Calculated properties

HSE06 predicts that AgAlSe2O8 (space group C2/m) (at 2 GPa) has a maximum distance from Ag to its first-shell neighbors of 2.468 angstrom and a change in cell volume of -7.311 %.